Simulation summary

Q: What does r2SCAN give for the (100) surface of Pt2Al (space group Pnma) (ending in Pt over Pt and Al)?
A: The tensile surface stress averaged over directions is 1.7 N/m.

Task: estimate the HSE06 result for a vacancy on the Pt sublattice (V<sub>Pt</sub>) in PtOF<sub>2</sub> (space group Pca2<sub>1</sub>).
Answer: transition level above valence band (-1/-2) 1.65 eV and transition level below conduction band (-1/-2) 0.76 eV

Task: estimate the r2SCAN result for the (001) surface of Nb15MoO41 (space group C2) (ending in O over NbO, O, Nb, O, O, O, Nb, O, O, NbO, O, O, Nb, O, O, NbO, O, O, Nb, O, O, NbO, O, O, Nb, O, O, O, Nb, O, O, NbO, O, O, Nb and 2 O and, on the other side, ending in O over O, Nb and O).
Answer: mean surface energy 0.85 J/m² and mean tensile surface stress averaged over directions 0.6 N/m

Task: estimate the r2SCAN with HSE06 band edges result for a F substitutional on S (F<sub>S</sub>) in IrSbS (space group Pbca) (remark: further charges may be stable).
Answer: zero phonon line (hole capture at charge 0) 1.31 eV, relaxation energy (hole capture at charge 0) 0.10 eV, emission peak if radiative (hole capture at charge 0) 1.21 eV and emission width at 300 K (hole capture at charge 0) 0.17 eV

Q: What does r2SCAN give for cubic perovskite BaNbO3 (space group Pm-3m)?
A: The nearest neighbours (Nb–O) is 2.05 Å and the nearest neighbours (Ba–O) is 2.90 Å.

Task: estimate the r2SCAN result for the CuSeO<sub>3</sub>(001) surface (space group P-1) (terminated by a half layer of Cu, with SeO beneath).
Answer: outer atoms move out from slab middle (Cu) -1.07 Å

Task: estimate the r2SCAN with HSE06 band edges result for N vacancy in Mg2GaSbN4 (space group Pmn21) (site 2a at 0 0.34 0.13) (remark: further charges may be stable).
Answer: unpaired electrons (charge +2) 1, unpaired electrons (charge +1) 0.00 and unpaired electrons (charge 0) 1

Q: What does r2SCAN with HSE06 band edges give for a Li substitutional on Ca (Li<sub>Ca</sub>) in minrecordite CaZn(CO<sub>3</sub>)<sub>2</sub> (in the growth that favours it most) (remark: further charges may be stable)?
A: The formation energy with Fermi level in mid gap is -0.28 eV.